* amorphous InGaZnO4 of low density (5.53 g/cm³), O atom (bonded to 3 In and 1 Zn; 3.17 Å from the defect) at an O vacancy holding one H (charge +1; as H on metal; the missing O was bonded to 3 In and 1 Ga; nearest metals Ga at 1.9 Å, In at 2.2 Å, In at 2.4 Å, In at 2.6 Å and Zn at 3.3 Å): LAK on r2SCAN geometries (remark: such values missed their lab check; a learned potential made the glass; includes a lasting rearrangement of the glass) quadrupole coupling C_Q of ¹⁷O -1.45 MHz